Computed values

Within the Wannier-Mott model (on r2SCAN's masses and permittivity), orthorhombic antiperovskite Ca3GeO (Pnma) (remark: by the Wannier-Mott model) is found to have a calculated exciton binding energy included in the optical gap of 0.00 eV.

Ir3Si5 (P21/c) was studied in the Wannier-Mott model (on r2SCAN's masses and permittivity) (remark: by the Wannier-Mott model), where its calculated exciton binding energy included in the optical gap equals 0.05 eV.